{"formula": "dissociation of adsorbed SiF3CH3 into adsorbed CH3 and SiF3 on Si-terminated hexagonal MoSi2(10-11)", "xc": "harmonic transition-state theory on rev-vdW-DF2", "remark": "this method missed its lab check on barriers", "log₁₀ of the forward rate constant kf (s⁻¹) at 200 °C": -8.5, "log₁₀ of the forward rate constant kf (s⁻¹) at 300 °C": -5.0, "log₁₀ of the forward rate constant kf (s⁻¹) at 400 °C": -2.6, "lg(k_rev/s⁻¹) at 300 °C, site-normalised, unit coverages": -6.7, "log10 of the reactive uptake coefficient per gas-surface collision at T = 300 °C": -18.1}
{"formula": "m-HfO2", "case": "Ru_i, charge +3, spin 1/2, about Ci symmetry, nucleus: Hf with 7 O at 2.03 to 2.22 Å, 3.83 Å from the atom with the most spin, mean of 2 alike", "xc": "HSE06", "remark": "hardly checked against measurements for such a metal; the isotropic part lacks core polarization", "A_iso(¹⁷⁷Hf) [MHz]": 7.19, "¹⁷⁷Hf dipolar HFC A_dip (A∥ = A_iso + 2A_dip) [MHz]": 0.88}
{"formula": "atomic O on m-ZrO2(-111) with 4.5 bridging OH per nm² (hydroxylated surface)", "case": "surface concentration 0.75E14 cm-2", "xc": "r²SCAN+rVV10", "remark": "a bond of the surface opens", "net atoms-in-molecules (Bader) charge on the adsorbate [e]": -0.74, "ΔE_vac on adsorption [eV]": 0.02, "absolute net spin population of the adsorbate from Hirshfeld analysis [μ_B]": 0.00}
{"formula": "amorphous InGaZnO_x (In/Ga/Zn molar ratio 1/4/1)", "case": "12 Zn atoms, no defects, quench #1", "xc": "r²SCAN", "remark": "not checked against measurements; a learned potential made the glass", "mean initial-state Zn 1s BE shift of the 9 atoms with 4 O nearest neighbors (vs. the overall Zn mean) [eV]": -0.04, "mean initial-state Zn 1s BE shift of the 3 atoms with 5 O nearest neighbors (vs. the overall Zn mean) [eV]": 0.12}
{"formula": "a-Ta2O5 functionalized with OH at 4.7 groups/nm²", "case": "Cl atom (in Cl2HHfO; bonded to Hf; accepting an H bond from O; one of 2 alike) of the adsorbed product of the step O-HfCl3* + H2O → O-HfCl2(OH)* + HCl (earlier: HfCl4 binds at O-H and loses Cl as HCl), areal coverage of 0.79 per square nanometer", "xc": "HSE06 ΔSCF on r²SCAN+rVV10 geometries", "remark": "its lab check passed, but had no case like this; one small patch, and a learned potential made the glass; the surface is metastable, as it has a lower form; the product may have lower forms", "Cl 2p3/2 binding energy (referenced to the vacuum level of the adsorbate-free surface, calibrated to one measured line) [eV]": 203.09}
{"formula": "nitrogen dangling bond with two N–Si back bonds near the interface between SiO2 and Si3N4", "case": "6.0 Å into the amorphous Si3N4 from interface 2, Fermi level at the VBM of amorphous Si3N4, against H2 molecules", "xc": "r²SCAN", "remark": "one site in one model; not checked against measurements", "defect formation energy from the H-passivated site, charge state +1 [eV]": 3.16, "defect formation energy from the H-passivated site, charge state 0 [eV]": 2.49, "defect formation energy from the H-passivated site, charge state -1 [eV]": 3.30}
{"formula": "Al-site In near the a-Al2O3/a-InGaZnO4 interface", "case": "at a depth of 0.2 Å in amorphous InGaZnO4 from interface 1, 5-fold coordinated by O", "xc": "HSE06", "remark": "one site in one model; this method missed its lab check", "isotropic 17O hyperfine parameter at the most spin-polarized atom in charge state +1 [MHz]": -59.9}
{"formula": "Rh atom dissolved interstitially in amorphous Si3N4", "case": "defect charge 0, energetically preferred site of each cell, arithmetic mean over cells", "xc": "r²SCAN", "remark": "this method missed its lab check; a learned potential made the glass; the guest binds to a flaw of the glass in some cells", "d_min(Rh–X), X = any neighbouring atom [Å]": 2.10}
{"formula": "Y-doped monoclinic ZrO2 (P21/c) with 6.25% of cation sites doped, charge-compensating O vacancies on 1.56% of O sites and uncompensated O vacancies on a further 1.56%", "case": "fully relaxed, single Zr30Y2O62 SQS", "xc": "PBEsol", "remark": "not checked against measurements", "smallest pseudocubic lattice constant [Å]": 5.160, "middle pseudocubic lattice parameter [Å]": 5.209, "longest edge of the pseudocubic cell [Å]": 5.317}
{"formula": "β-Si3N4", "sg": "P63/m", "case": "Ta_Si, charge 0, spin 1/2, about Cs symmetry, nucleus: Si with 4 N at 1.73 to 1.74 Å, 4.59 Å from the atom with the most spin", "xc": "DD-PBE0 on HSE06 geometries", "∫(ρ↑ − ρ↓) dV over the atom's Voronoi cell [electrons]": 0.006}
{"formula": "reaction Ru(C2H5)Cp(CO)2* → Ru(C2H4)Cp(CO)2* + H* on Ru(0001) precovered with 5.0 C2H5 per nm²", "case": "surface cell area 1.59 nm²", "xc": "rev-vdW-DF2", "remark": "this method missed its lab check on clean surfaces' barriers; the layer rearranges into a higher form than its reference, and a lower one may exist; the search may have missed a lower arrangement of the layer", "activation energy from the adsorbed reactant [eV]": 1.12, "transition-state energy relative to the gas-phase reactant [eV]": -0.01}
{"formula": "thermal ALD of Mo on Mo(110) from MoO2(acac)2, then HI, then H2", "case": "doses: 10 Pa for 2 s then 100 Pa for 10 s then 100 Pa for 10 s, with 5 s purges, acac: acetylacetonate", "xc": "a mean-field microkinetic model on r²SCAN+rVV10//rev-vdW-DF2 (worse than guessing on published processes)", "remark": "this model missed its lab check; the model has no sink for the precursor's carbon, so any that stays limits growth; no growth of Mo, with solid MoC favoured; that may be false, as this functional puts deposition too far uphill; not yet steady", "net growth per cycle of molybdenum at a deposition temperature of 400 °C [atoms/nm²]": 0.0063}
{"formula": "Mo2N", "sg": "I41/amd", "case": "vacancy-mediated migration of W, substitutional on the Mo site, paired with V_Mo", "xc": "optB86b-vdW on r²SCAN geometries", "remark": "not checked against measurements; the host's order may not be its lowest; the perfect host can distort, which makes this less sure; may not be converged with the cell's size", "solute–vacancy binding energy (positive = attractive) [eV]": -0.24}
{"formula": "reaction 2 Ru(C6H6)(chd)(g) + 9 SiH2Cl2(g) → Ru2Si3(s) + 4 C6H6(g) + 6 SiHCl3(g) + 8 H2(g)", "case": "chd: 1,3-cyclohexadiene", "xc": "CCSD(T) with measured sublimation enthalpies and rev-vdW-DF2's formation energy of the solid", "ΔrH(298 K) [eV]": -5.74}
{"formula": "amorphous In-Ga-Zn oxide (In:Ga:Zn = 3:1:2)", "case": "In atom (bonded to 5 O at 2.09 to 2.26 Å), defect-free, quenched sample 6", "xc": "HSE06 on r²SCAN geometries", "remark": "such values missed their lab check, which had only other elements; a learned potential made the glass", "nuclear quadrupole interaction constant C_Q(¹¹⁵In) [MHz]": -245}
{"formula": "TiN(111) capped by 1 ML O in the next-layer N positions, with one in three O bearing H", "case": "reaction SiMe2(NMe2)2 → SiC6H18N2(H)* (in which the surface's O-H bond parts, with what it took from the surface in brackets; SiMe2(NMe2)2 = bis(dimethylamino)dimethylsilane), 0.93 nm² supercell", "xc": "RPBE//r²SCAN+rVV10", "remark": "not checked against measurements", "adsorbed-product state energy with respect to the isolated reactants [eV]": 0.09}